{"compound": "polar o-phase (Pca21) HfO₂ (100) film with 6 layers of metal ions and vacuum on both sides", "system": "c as the polar axis, 1 O removed from each side per 25 Å² cell, 2 F added for every O removed", "method": "one-shot HSE06 on r²SCAN+rVV10 orbitals and geometries", "remark": "this method missed its lab check; the k-mesh can miss a band edge", "ionisation energy (from the bulk band edge, mean of both faces) [eV]": 9.05}
{"compound": "slab model of the monoclinic ZrO₂ (100) surface (P21/c, free-standing, 6 cation layers)", "system": "O → NH substitution, 1 per 28 Å² on each side", "method": "one-shot HSE06 on r²SCAN+rVV10 orbitals and geometries", "remark": "not checked against measurements; sensitive to the arrangement of H; the k-mesh can miss a band edge", "ionisation energy (mean of both faces) [eV]": 6.83, "electron affinity (mean of both faces) [eV]": 1.67, "calculated band gap (counting any surface states) [eV]": 5.15}
{"compound": "a free-standing (111) film of 5 cation layers cut from polar orthorhombic (Pca21) Hf0.5Zr0.5O2", "system": "polar axis c, Hf and Zr in alternate planes, at +1.5% biaxial strain, bare", "method": "one-shot HSE06 on r²SCAN+rVV10 orbitals and geometries", "remark": "this method missed its lab check; the k-mesh can miss a band edge", "ionisation energy (from the bulk band edge, polarization's positive face) [eV]": 7.38, "ionisation energy (from the bulk band edge, polarization's negative face) [eV]": 8.67}